DFT results

ordered In0.5Ga0.5O (R3m) by HSE06+D3 => cell volume per atom 13.8 Å³/atom
CeFeCo3Cu (P-6m2) by DFT (r2SCAN) => ρ 8.48 g/cm^3, energy above the convex hull of competing phases 168 meV atom⁻¹, atomisation energy per atom 4.43 eV/atom, DOS at E_F 0.93 per eV per atom
AlHfNTi (P63mc), spin-orbit: if heavy by the bands' velocities (r2SCAN, with PBEsol's spin-orbit correction) => Drude plasma frequency from r2SCAN, SOC-corrected where applicable 3.92 eV
Li2Nb4O11 (R3c) by hybrid DFT (HSE06) => heat of formation -2.66 eV/atom
Ba3Ir3Al2 (P-62m) by vdW-DF3-opt2 => ρ 8.03 g/cm^3, energy above the convex hull of competing phases 342 meV atom⁻¹, DOS at E_F 0.80 per eV per atom
B6N (R-3m) by DFT (r2SCAN) => total magnetic moment per atom 0.00 μB/atom
HOTm (P21/c) by DFT (r2SCAN) (remark: 4f moments left out) => total magnetic moment per atom 0.00 μB/atom
Ag2CdNiO4 (P2/c), temperature: 600, bands: hse06, carriers: electrons, doping: 19 by r2SCAN's bands fitted to HSE06's (with spin-orbit coupling) => electronic band gap used (HSE06 hybrid functional, spin-orbit effects included) 1.09 eV
ScGaO3 (Pna21) by DFT-PBEsol => cell volume per atom 11.2 Å³/atom
Ta2NiBe3 (R-3m) by DFT (r2SCAN) => cell volume per atom 11.7 Å³/atom
Ga2InNi3 (P6/mmm) by DFT (r2SCAN) => ρ 7.96 g/cm^3, energy above the convex hull of competing phases 23 meV atom⁻¹, atomisation energy per atom 3.99 eV/atom, DOS at E_F 0.36 per eV per atom
AuBa6Ir (Fdd2) by DFT (r2SCAN) => total magnetic moment per atom 0.00 μB/atom
FeO16SbTi6 (C2/m) by DFT (r2SCAN) => frequency of the lowest-lying optic mode at the zone centre -55 cm-1
BeO5Ti2 (Cmcm) by DFT (r2SCAN) => total magnetic moment per atom 0.00 μB/atom
La3Pb (Pm-3m) by r2SCAN+rVV10 (remark: the magnetic order is undecided) => total magnetic moment per atom 0.22 μB/atom
Ir2Y4Zr(111) surface (C2/c) by DFT (r2SCAN) => surface energy 1.23 J m-2